Simulation summary

AlMnIn2O6 (P-3m1, no. 164), m/n superlattice, m = 2, n = 2
functional: DFT (PBEsol)
theoretical density: 6.017 g/cm3
average nearest-neighbor distance ⟨d_NN⟩: 1.960 Å
length of lattice vector a: 3.315 Å
c lattice constant: 23.64 Å
mean nearest-neighbour (NN) distance of manganese for a coordination number of 5: 1.921 Å
mean nearest-neighbour (NN) distance of aluminum for a coordination number of 5: 1.900 Å

RbCuS2 (Cmcm)
functional: PET-OMAD-S (machine-learned potential)
enthalpy of formation: -0.6 eV/atom

MnNF (Cmmm)
functional: HSE06 hybrid DFT
net spin moment: 1.0 Bohr magnetons per atom

Co2PtIrSi4 (Pm, no. 6), m/n superlattice, m = 1, n = 1
functional: DFT (PBE)
calculated E_g: 0.0 eV

Bi2S3, 2D sheet
functional: PBE+D3(BJ)
length of lattice vector a: 3.995 Å
average nearest-neighbor distance ⟨d_NN⟩: 2.776 Å
separation of the outermost nuclei along the surface normal: 6.645 Å

CdPb3Te2Se2 (P2_1/m, no. 11), m/n superlattice, m = 2, n = 2
functional: DFT-LDA
enthalpy of formation: -0.4 eV/atom

Mo2WTaP4 (Pmm2, no. 25)
functional: SevenNet-l3i5 (machine-learned potential)
modulus of rigidity (Hill average): 94.87 GPa
E_Hill: 250.3 GPa
Poisson's ratio (Voigt–Reuss–Hill average): 0.319
longitudinal wave speed c_L in a polycrystal: 6.149 km/s
polycrystalline transverse sound velocity: 3.167 km/s
Θ_D (elastic): 428.7 K

GaSe, 2D sheet, bilayer, 0° twist, Se atop Ga
functional: DFT-LDA
electron affinity χ: 4.1 eV

NbTaTi2Si2Ge2 (Pmm2, no. 25), m/n superlattice, m = 1, n = 1
functional: DFT-LDA
calculated E_g: 0.0 eV

Zr3Hf3O2 (P321, no. 150), m/n superlattice, m = 1, n = 1
functional: SevenNet-l3i5 (machine-learned potential)
modulus of rigidity (Hill average): 46.77 GPa
E_Hill: 125.1 GPa
largest normal-mode wavenumber at the simulation cell's Brillouin-zone center: 340.1 cm⁻¹
Poisson's ratio (Voigt–Reuss–Hill average): 0.337
longitudinal wave speed c_L in a polycrystal: 4.424 km/s
polycrystalline transverse sound velocity: 2.191 km/s

InTe, 2D sheet
functional: r2SCAN meta-GGA
electron affinity χ: 3.7 eV

cubic MoO3
functional: revPBE
enthalpy of formation: -1.8 eV/atom
experimental value: MoO3 (Pnma): formation enthalpy = -180 kcal/mol, or -1.95 eV/atom